Computed values

When the gas-phase ligand exchange MoO2(acac)2 + SiH(CH3)3 → MoH(O)2(acac) + Si(CH3)3(OC(CH3)(CHC(CH3)(O))) (acac: acetylacetonate) is calculated with ωB97X-D3(BJ), the length of the newly formed Mo–H bond in the first product is 1.70 Å, the MBO(Mo–H) for the new bond in the first product is 0.92, the Hirshfeld charge q(Mo) in the first product is 0.86 e, the length of the new silicon–oxygen bond in the second reaction product is 1.68 Å, the Mayer bond order of the new Si-O bond in the second product is 1.01 and the Hirshfeld atomic charge of Si in the second reaction product is 0.45 e. When the gas-phase protolysis MoH2Cp2 + H2O2 → MoH(OOH)Cp2 + H2 is calculated with ωB97X-D3(BJ), the Mo–H bond distance (reacting bond, first reactant) is 1.67 Å, the Mo–H Mayer bond order in the first reactant (reacting bond) is 0.84, the Hirshfeld partial charge on the Mo atom of the first reactant is 0.35 e, the d(H–O) of the reacting bond in the second reactant is 0.97 Å and the Mayer bond order of the reacting H-O bond in the second reactant is 0.98. When the reactant complex of the gas-phase ligand exchange MoH2Cp2 + Al(N(CH3)2)3 → MoH(N(CH3)2)Cp2 + AlH(N(CH3)2)2 (calculated as a singlet) is calculated with ωB97X-D3(BJ), the d(Mo–H) for the bond broken by the reaction is 1.67 Å, the Mayer bond index of the Mo-H bond that the reaction cleaves is 0.67, the d(Al–N) for the bond broken by the reaction is 1.83 Å, the Mayer bond index of the Al-N bond that the reaction cleaves is 1.03, the separation of the molybdenum and nitrogen atoms between which the reaction forms a bond is 3.82 Å and the Mayer bond order (MBO) of the Mo–N bond created during the reaction is 0.00.